First-principles data

Ga_As defect near the interface between Al2O3 and As-terminated GaAs(001), 9.4 Å into the GaAs from interface 2, the lower As-terminated (001) face of GaAs against Al2O3, at a site bonded to 4 Ga; HISS (remark: one site in one model; not converged with the cell's size; the same calculation in HSE06 missed its lab check); +1/0 trap level above the GaAs valence band edge: 0.10 eV; 0/-1 trap level above the GaAs valence band edge: 0.57 eV; -1/-2 trap level above the GaAs valence band edge: 0.89 eV